DFT results

hexagonal Nb2AlC (0001) on top of rhombohedral ZnSnF6 (01-12) / r2SCAN+rVV10 (remark: this method failed a lab check: work of separation) / work of separation 3.11 J/m²